formula; symmetry; case; theory; remark; work function [eV]
palladium zirconium molybdenum selenide PdZrMoSe6; #8; 2D form, 1 layer; HSE06+D3(BJ); doubtful; 5.7